Q: What does HSE06 hybrid DFT give for TlPbGaF6 (P3) (remark: doubtful: it relaxed to a cell whose proportions differ from the given one's by over 8%)?
A: The volume is 18.1 Å³/atom.

Task: estimate the HSE06 hybrid DFT result for Zr2N2O (I4/mmm).
Answer: computed smallest direct gap 3.039 eV

Task: estimate the DFT (PBEsol) result for MgPbSn4Se6 (P2/m) (shear strain of +2.4% between the [001] and [010] directions).
Answer: energy relative to the unstrained cell 1.994 meV/atom and shear stress 1.030 GPa

Q: What does PBE0 give for MgCdGe2As4 (I-4) (ε = +2% along [100], all other strain components zero)?
A: The lowest optical phonon at the zone centre (negative if imaginary) is 62.20 cm⁻¹.

Task: estimate the r2SCAN meta-GGA result for Sr2Ru2NiIrAs4 (C222) (-3.6% biaxial strain in the (010) plane).
Answer: lattice constant a 5.509 Å, lattice constant b 12.62 Å, lattice constant c 5.515 Å, density 8.040 g/cm³, mean distance to the nearest neighbour 2.558 Å and shortest distance from Ru to its first shell of neighbours 2.398 Å

Q: What does DFT (PBEsol) give for CaMgAu2 (P4/mmm) (remark: doubtful: it relaxed to a cell whose proportions differ from the given one's by over 8%)?
A: The density of states within about 0.4 eV of the Fermi level is 0.389 states/eV per atom.

Task: estimate the vdW-DF-cx result for GaAsSSe3 (P1) (in the unit cell of GaPSSe3).
Answer: computed band gap 0.29 eV

Task: estimate the PBEsol+D3(BJ) result for Cd6S5Se (P3m1) (remark: doubtful: it includes the strain energy of another functional's geometry).
Answer: formation energy -0.62 eV/atom

Q: What does rev-vdW-DF2 give for BaAu2GaGe (I-4m2) (remark: without LO-TO splitting)?
A: The highest zone-center phonon is 176 cm-1.

Task: estimate the DD-r2SCANH result for I (iodine) (P2/c) (ε_biax = +2% in the (001) plane, all other strains zero).
Answer: computed band gap 1.38 eV
When unstrained I (phase not stated) is measured, the band gap is 1.3 eV (approximate).

Task: estimate the r2SCAN+D3(BJ) result for GaSeBr (P21/m).
Answer: mean distance from the Br site to its first shell of neighbours 2.277 Å

Q: What does DFT (PBEsol) give for Ba4As (Pm-3m)?
A: The lowest optical phonon at the zone centre (negative if imaginary) is 21.63 cm⁻¹.

Q: What does DFT-LDA give for In5GaS8 (I-4) (pressurized to 2 GPa)?
A: The density of states within about 0.4 eV of the Fermi level is 0.240 states/eV per atom.

Task: estimate the r2SCAN+rVV10 result for MnRu4Ga3 (R-3m) (remark: not the ground state).
Answer: density of states within about 0.2 eV of the Fermi level 0.674 states/eV per atom, spin polarisation near the Fermi level 42.28 % and largest spin moment on one atom 3.172 μB

Q: What does optPBE-vdW give for Ga2Te2BrI (Cm)?
A: The electron effective mass is 0.42 m_e.

Task: estimate the PBEsol+DMFT result for NaRh3B (P6/mmm) (on the lattice of NaPt3B).
Answer: largest lasting moment of a d shell in the paramagnet 0.174 μB, largest instantaneous moment of a d shell 1.255 μB and mass enhancement of the quasiparticles 1.281